When LiYCu2Al2 (No. 65) is calculated with DFT (r2SCAN), the minimum eigenvalue of the electron-phonon resistivity tensor ρe-ph at room temperature is 13.51 uOhm cm, the maximum-to-minimum directional resistivity ratio is 2.00, the Ziman resistivity ρe-ph at T = 77 K (r²SCAN) is 2.74 uOhm cm, the r2SCAN relative temperature coefficient of the electron-phonon resistivity, d(ln ρ)/dT, at room temperature is 0.373 % per K, the Drude relaxation time at room temperature (r2SCAN) is 10.7 fs and the r2SCAN plasma frequency is 4.96 eV. We ran DFT (PBEsol) on LiNiZn (No. 44) and found that its minimum eigenvalue of the electron-phonon resistivity tensor ρe-ph at room temperature is 6.10 uOhm cm, its maximum-to-minimum directional resistivity ratio is 1.58, its electron-phonon resistivity at 77 K in the Ziman approximation is 1.01 uOhm cm, its temperature coefficient of resistivity (TCR) due to electron-phonon scattering at room temperature is 0.38 % per K, its τ_Drude(300 K) is 23.1 fs and its ħω_p (PBEsol) is 5.44 eV. We ran DFT (PBEsol) on BaSn3 (No. 194) and found that its minimum eigenvalue of the electron-phonon resistivity tensor ρe-ph at room temperature is 14.13 uOhm cm, its maximum-to-minimum directional resistivity ratio is 5.70, its electron-phonon resistivity at 77 K in the Ziman approximation is 6.97 uOhm cm, its temperature coefficient of resistivity (TCR) due to electron-phonon scattering at room temperature is 0.341 % per K, its τ_Drude(300 K) is 5.9 fs and its ħω_p (PBEsol) is 5.16 eV. We ran DFT (PBEsol) on Ca2YPbH4 (No. 123) and found that its minimum eigenvalue of the electron-phonon resistivity tensor ρe-ph at room temperature is 17.08 uOhm cm, its maximum-to-minimum directional resistivity ratio is 1.84 and its square-wire resistivity ρ (w = 8 nm, T = 300 K) is 22.9 uOhm cm. We ran DFT (r2SCAN) on Li2PtP (No. 156) and found that its minimum eigenvalue of the electron-phonon resistivity tensor ρe-ph at room temperature is 13.56 uOhm cm, its maximum-to-minimum directional resistivity ratio is 31.18, its Ziman resistivity ρe-ph at T = 77 K (r²SCAN) is 3.38 uOhm cm, its r2SCAN relative temperature coefficient of the electron-phonon resistivity, d(ln ρ)/dT, at room temperature is 0.369 % per K, its Drude relaxation time at room temperature (r2SCAN) is 7.1 fs and its r2SCAN plasma frequency is 5.86 eV. We ran DFT (PBEsol) on Ni2Po2Cl (No. 166) and found that its minimum eigenvalue of the electron-phonon resistivity tensor ρe-ph at room temperature is 18.53 uOhm cm, its maximum-to-minimum directional resistivity ratio is 9.13, its electron-phonon resistivity at 77 K in the Ziman approximation is 5.16 uOhm cm, its temperature coefficient of resistivity (TCR) due to electron-phonon scattering at room temperature is 0.35 % per K, its τ_Drude(300 K) is 15.4 fs and its ħω_p (PBEsol) is 3.47 eV. When MgBeSi (P4/nmm) is calculated with DFT (PBEsol), the minimum eigenvalue of the electron-phonon resistivity tensor ρe-ph at room temperature is 29.22 uOhm cm, the maximum-to-minimum directional resistivity ratio is 1.80, the electron-phonon resistivity at 77 K in the Ziman approximation is 4.25 uOhm cm, the temperature coefficient of resistivity (TCR) due to electron-phonon scattering at room temperature is 0.39 % per K, the τ_Drude(300 K) is 8.0 fs and the ħω_p (PBEsol) is 4.24 eV. When BaCeNi2P2 (P-3m1) is calculated with DFT (PBEsol), the minimum eigenvalue of the electron-phonon resistivity tensor ρe-ph at room temperature is 46.29 uOhm cm, the maximum-to-minimum directional resistivity ratio is 1.50, the electron-phonon resistivity at 77 K in the Ziman approximation is 7.96 uOhm cm, the temperature coefficient of resistivity (TCR) due to electron-phonon scattering at room temperature is 0.37 % per K, the τ_Drude(300 K) is 24.3 fs and the ħω_p (PBEsol) is 1.97 eV. We ran DFT (PBEsol) on NaRh2AgBi2 (No. 164) and found that its minimum eigenvalue of the electron-phonon resistivity tensor ρe-ph at room temperature is 17.14 uOhm cm, its maximum-to-minimum directional resistivity ratio is 5.32, its electron-phonon resistivity at 77 K in the Ziman approximation is 5.20 uOhm cm, its temperature coefficient of resistivity (TCR) due to electron-phonon scattering at room temperature is 0.34 % per K, its τ_Drude(300 K) is 10.7 fs and its ħω_p (PBEsol) is 4.41 eV. When MgHf (No. 129) is calculated with DFT (r2SCAN), the minimum eigenvalue of the electron-phonon resistivity tensor ρe-ph at room temperature is 13.42 uOhm cm, the maximum-to-minimum directional resistivity ratio is 2.16, the Ziman resistivity ρe-ph at T = 77 K (r²SCAN) is 2.79 uOhm cm, the r2SCAN relative temperature coefficient of the electron-phonon resistivity, d(ln ρ)/dT, at room temperature is 0.357 % per K, the Drude relaxation time at room temperature (r2SCAN) is 19.5 fs and the r2SCAN plasma frequency is 3.92 eV. When CaNiN (P42/mmc) is calculated with DFT (r2SCAN), the minimum eigenvalue of the electron-phonon resistivity tensor ρe-ph at room temperature is 2.90 uOhm cm, the maximum-to-minimum directional resistivity ratio is 41.81 and the r2SCAN relative temperature coefficient of the electron-phonon resistivity, d(ln ρ)/dT, at room temperature is 0.452 % per K. We ran DFT (PBEsol) on LiPd4H3 (No. 119) and found that its minimum eigenvalue of the electron-phonon resistivity tensor ρe-ph at room temperature is 6.98 uOhm cm, its maximum-to-minimum directional resistivity ratio is 2.35, its electron-phonon resistivity at 77 K in the Ziman approximation is 1.45 uOhm cm, its temperature coefficient of resistivity (TCR) due to electron-phonon scattering at room temperature is 0.413 % per K, its τ_Drude(300 K) is 18.1 fs and its ħω_p (PBEsol) is 5.59 eV.